V4Os in No. 166 | r²SCAN | bulk modulus 246 GPa
BaAu2GeS4 in No. 23 | r²SCAN | bulk modulus 33 GPa
KGdCu2O4 in P4/mmm | r²SCAN+U+rVV10 | bulk modulus 102 GPa
Ta4Ni7Al4 in No. 215 | r²SCAN | bulk modulus 196 GPa